Sr2CrWO6 (space group C2/m), (010) surface
functional: r2SCAN+U
remark: with the H2O split
adsorption energy of H2O on a metal or metalloid ion: -2.19 eV
adsorption energy of CO on a metal or metalloid ion less that of H2O: 0.97 eV

Bi4SeS5 (space group C2/m)
functional: DFT-HSE06
calculated band gap: 0.99 eV

fluorite-type cobalt disilicide (space group Fm-3m, no. 225), spin polarisation off
functional: DFT-r2SCAN
energy of formation: -0.40 eV/atom
measured: CoSi2 (Fm-3m): formation enthalpy = -102.9 kJ/mol

Cu2SiTe3 (space group Cc, no. 9)
functional: DFT-r2SCAN
shear modulus: 29 GPa
Young's modulus: 74 GPa

Cd3Zn12MnSe16 (space group I-43m)
functional: DFT-r2SCAN
remark: the magnetic order is undecided
largest atomic moment: 4.28 μB
magnetisation: 0.08 T
lead of parallel spins over the best other order: -2 meV per magnetic atom

Bi6O8S (space group R-3)
functional: DFT-r2SCAN
remark: with spin-orbit coupling
energy above competing phases: 37 meV/atom

Ba2SrAl3N5 (space group P-1, no. 2), spin polarisation off
functional: DFT-r2SCAN
energy of formation: -1.24 eV/atom

Mg5CdS6 (space group P31m)
functional: DFT-r2SCAN
hole self-trapping energy: 0.29 eV
depth of the self-trapped hole's level: 1.57 eV